First-principles data

compound; space group; case; experiment; method; remark; surface formation energy [J/m^2]
orthorhombic barium dibromide; -; (001) surface plane, 19.7 Å film; -; DFT (PBEsol); -; 0.2
alpha-PbO2-type SnO2; Pbcn; (100) surface, 9.6 Å film; -; MACE-MPA-0+D3(BJ) (machine-learned potential); -; 2.0
β-trisilicon tetranitride; -; (0001) surface plane, 5.8 Å film; Si3N4 (phase not stated): mean surface energy = 1.8 J/m² (clean powder); vdW-DF-cx; doubtful: it includes the strain energy of another functional's geometry; 3.1
Li2Au5; C2/m; (100) surface, 4.7 Å film; -; DFT (PBEsol); -; 0.9
α-cristobalite SiO2; P41212; (100) surface, 10.1 Å film; SiO2 (phase not stated): mean surface energy = 0.287 J/m²; revTPSS; doubtful: it includes the strain energy of another functional's geometry; 2.0
RuAs4; P21/c; (010) surface, 10.2 Å film; -; PET-OMAD-S (machine-learned potential); -; 1.4
MgCd3O4; Amm2; (010) surface, 12.9 Å film; -; DFT (PBEsol); -; 0.8
TiTaC; Imma; (110) surface, 6.5 Å film; -; DFT (PBEsol); -; 2.4
Ta2Mo; Fmmm, orthorhombic; (001) surface plane, 20.4 Å film; -; DFT (PBEsol); doubtful: it includes the strain energy of another functional's geometry; 2.8
Ni3In2Bi2; C2/m; (001) surface, 5.1 Å film; -; DFT (PBEsol); -; 0.5
SrIn2As2; P63/mmc; (11-20) surface, 8.6 Å film; -; DFT (PBE); -; 0.6
TiAl (titanium monoaluminide); P-6m2, hexagonal; (11-20) surface plane, 10.1 Å film; -; BLYP; doubtful: it includes the strain energy of another functional's geometry; 1.0
alpha-lanthanum carbide; -; (110) surface plane, 11.0 Å film; -; r2SCAN meta-GGA; -; 0.7
TiS (titanium monosulphide); P6_3/mmc, hexagonal; (10-10) surface plane, 11.3 Å film; -; PBE+rVV10L; doubtful: it includes the strain energy of another functional's geometry; 1.3
KAlMo2O8 (potassium aluminium molybdate); P-3m1, trigonal; (10-10) surface plane, 4.9 Å film; -; DFT (PBE); -; 1.9
AuAg3; P63/mmc; (0001) surface, 7.2 Å film; -; PW91; doubtful: it includes the strain energy of another functional's geometry; 0.9